Simulation summary

1. monoclinic AlAsGaN (space group Cm), Cm ordering, 56% unlike pairs: PET-OMAD-S (machine-learned potential) total energy with respect to the Cm configuration with 67% unlike-atom pairs -25.80 meV atom⁻¹